Simulation summary

an O vacancy with added H near the interface of amorphous Al2O3 on amorphous InGaZnO4, 2.0 Å into the amorphous Al2O3 from interface 1 by HSE (remark: one site in one model; a lower structure may be missing; the passivant doesn't stay bonded at the defect; includes a wider rearrangement of the stack; its depth differs with its charge; not checked against measurements) -> E_b (positive if bound) vs. interstitial H 5.2 Å into amorphous Al2O3, E_F at the valence band maximum of amorphous InGaZnO4 1.55 eV, H dissociation energy to interstitial H 5.2 Å into a-Al2O3, E_F at the CBM of a-InGaZnO4 1.55 eV